amorphous InGaZnO₄ (a-InGaZnO₄), O vacancy (charge +1; the missing O was bonded to 1 In, 1 Ga and 2 Zn; nearest metals Ga at 1.9 Å, Zn at 2.2 Å, Zn at 2.3 Å, In at 2.5 Å and Zn at 3.3 Å) by HSE06 on r²SCAN geometries (remark: not checked against measurements; a learned potential made the glass; it may ionize in a larger cell; this form is never the stable one in HSE06) -> rms width of the whole ESR spectrum from In, Ga and H hyperfine coupling 71.8 mT, standard deviation of the full EPR spectrum due to In, Ga and H hyperfine splittings excluding the largest-contributing nucleus 29.6 mT, spin participation ratio (as a fraction of a cell of about 170 atoms) 0.040